NiSi(111) (Pnma) on top of TiB(001) (Pnma), lattice match 2
functional: r2SCAN+rVV10
work of separation: 4.35 J/m²
shortest distance across: 1.86 Å
contact potential: 0.913 eV

Pt(111) (Fm3̄m) on top of Sr₃P₄(010) (Fdd2)
functional: r2SCAN+rVV10
shortest distance across: 2.20 Å
interface dipole: 2.88 eV

Y4TaN5 (I4)
functional: r2SCAN
volume: 13.7 Å³ per atom

Cr(100) (Im3̄m) on top of Ni₂In₃(011̄1) (P3̄m1)
functional: r2SCAN+rVV10
work of separation: 2.91 J/m²
shortest distance across: 2.59 Å
contact potential: -0.483 eV

WS₂(0001) (P6₃/mmc) on top of MgO₂H₂(0001) (P3̄m1)
functional: r2SCAN+rVV10
work of separation: 0.318 J/m²
shortest distance across: 2.77 Å
interface dipole: 0.365 eV

Lu(101̄1) (P6₃/mmc) on top of Ti₃Se₄(101̄0) (P6₃/m)
functional: r2SCAN+rVV10
work of separation: 2.17 J/m²
shortest distance across: 2.69 Å
contact potential: -1.17 eV

Ta₂C(0001) (P3̄m1)/WS₂(0001) (P6₃/mmc) stack
functional: r2SCAN+rVV10 with HSE06 band edges
remark: this method failed a lab check: a barrier's change between two metals on one substrate
electron barrier: 0.739 eV
hole barrier: 0.765 eV

Zn(0001)/Ti-terminated Ti₂AlC(0001) stack
functional: r2SCAN+rVV10
work of separation: 3.57 J/m²
spacing: 2.26 Å